Computed values

Ru3ZnAl4 in Pmmm, #47 / hybrid DFT (HSE06) / theoretical band gap: 0.00 eV